First-principles data

CuAgSb2N4 [I-4]; DFT-PBEsol; volume: 14.1 Å³ per atom
trigonal Rh3Mn2Ge [#164], at 6 gigapascals; MS-PBEl; volume: 13.3 Å³ per atom
monoclinic InSn2Te4 [#10]; MACE-MPA-0 (machine-learned potential); volume: 33.7 Å³ per atom
hexagonal Zn5Sc [#191]; DFT-PBEsol; volume: 15.4 Å³ per atom